{"formula": "Tl2Ir2O7(010) slab", "sg": "Imma", "xc": "r2SCAN", "surface energy [J/m2]": 1.21}
{"formula": "NaLuW2O8", "sg": "I-4", "xc": "r2SCAN", "formation energy [eV/atom]": -2.71}
{"formula": "SrLa2O4", "sg": "Pnma", "case": "ion: Cu, by: interstitial, directions: 1", "xc": "a search for hops corrected in HSE06 (with a learned potential, which alone relaxed some or all structures)", "remark": "here with no correction for the supercell's size", "migration barrier for interstitial Cu along the easiest path, by HSE06 [eV]": 0.96}
{"formula": "Ho2InGe2", "sg": "P4/mbm", "xc": "r2SCAN", "formation energy [eV/atom]": -0.80}
{"formula": "AlOsNCl6", "sg": "Pc", "xc": "r2SCAN+rVV10", "volume [Å³/atom]": 27.1}
{"formula": "Ni4MnRe2As4TeO26", "sg": "P3", "xc": "r2SCAN+U+rVV10", "formation energy [eV/atom]": -1.49}
{"formula": "(NO2)PF6", "sg": "Cmmm", "xc": "HSE06+D3", "net magnetic moment [μB/atom]": 0.00}
{"formula": "Ti3TaSi4", "sg": "Pm", "xc": "r2SCAN", "formation energy [eV/atom]": -0.72}